Simulation summary

crystal  case  theory  remark  quadrupole coupling C_Q of ¹⁷O [MHz]  field-gradient asymmetry η
amorphous In-Ga-Zn-O (In:Ga:Zn = 2:1:2)  O atom (bonded to 2 In, 1 Ga and 1 Zn; to 2 In and 1 Ga without the defect; 2.94 Å from the defect) at an O vacancy holding two H (charge 0; as two H on metals; the missing O was bonded to 1 In, 1 Ga and 1 Zn; nearest metals Ga at 1.7 Å, Zn at 2.1 Å, In at 2.2 Å, Zn at 3.4 Å and Ga at 3.5 Å)  DFT-r2SCAN  such values missed their lab check; a learned potential made the glass  -2.99  0.42
amorphous GaZnO_x (Ga/Zn = 1/5)  O atom (bonded to 2 Ga and 2 Zn; to 2 Ga and 1 Zn without the defect; 2.35 Å from the defect) at an O vacancy (charge 0; the missing O was bonded to 1 Ga and 3 Zn; nearest metals Zn at 1.6 Å, Ga at 1.6 Å, Zn at 2.4 Å, Zn at 2.4 Å and Ga at 3.2 Å)  DFT-r2SCAN  such values missed their lab check; a learned potential made the glass  -3.37  0.54